Simulation summary

1. MgCu6Ga6(010) surface [Immm, #71]: DFT (r2SCAN) surface energy 1.05 J/m2
2. CsFeAlH6(11-20) surface [P-3m1, #164], ISPIN = 1: r²SCAN+rVV10 surface energy 0.17 J/m2
3. Rh3AlBi2(20-21) surface [P-62m, #189]: DFT (r2SCAN) surface energy 0.84 J/m2
4. Ti2Tc2C3(001) surface [C2/m, #12]: DFT (r2SCAN) (remark: perhaps lowered by a distortion) surface energy 2.27 J/m2
5. TlCu3In6SiTe13(-111) surface [P1, #1]: r²SCAN+rVV10 (remark: may be polar) surface energy 0.43 J/m2
6. MgTaNb2O3(111) surface [P4/mmm, #123]: DFT (r2SCAN) surface energy 0.04 J/m2
7. Ba2PtIn2BiAs2 [P3m1], (10-12) surface: r²SCAN+rVV10 surface energy 0.73 J/m2
8. MgPtTeO6(0001) surface [P-31c, #163]: DFT (r2SCAN) surface energy 0.71 J/m2
9. ordered Hg0.5Cd0.5Te(10-12) surface [P3m1, #156]: DFT (r2SCAN) surface energy 0.27 J/m2
10. MgBe4Se5(010) surface [Cmc2_1, #36]: r²SCAN+rVV10 surface energy 0.60 J/m2
11. Y5Zr6NbN12(111) surface [P4/mmm, #123]: DFT-PBEsol surface energy 1.31 J/m2
12. Ge3SbTe2(01-13) surface [P-3m1, #164]: r²SCAN+rVV10 surface energy 0.42 J/m2
13. Mg2SiO4(20-21) surface [P-3m1, #164]: DFT (r2SCAN) surface energy 1.59 J/m2
14. SrMo4O8(01-1) surface [P-1, #2]: DFT (r2SCAN) surface energy 1.35 J/m2
15. La3Cu3BiSb3 [C2], (31-1) surface: DFT (r2SCAN) (remark: may be polar) surface energy 1.00 J/m2
16. Sc6Ag5(001) surface [Immm, #71]: DFT (r2SCAN) surface energy 1.18 J/m2